Ga2ScAlO6 in R3, R3 order with 100% unlike pairs by PBEsol -> energy relative to the R3 ordering with 75% unlike pairs 1.329 meV/atom